DFT results

When Cl at the asymmetric 82° grain boundary (-1 3 -2)/(-1 0 1) in C54 TiSi2 (lowest arrangement found, 4.97 solute atoms per nm², with a the shortest axis and c the longest) is calculated with PBEsol (remark: not checked against measurements; the solute changed the boundary's structure; a lower structure may exist), the mean segregation energy E_seg per solute atom referenced to the lowest-energy site in bulk TiSi2 (negative = favorable) is -3.48 eV.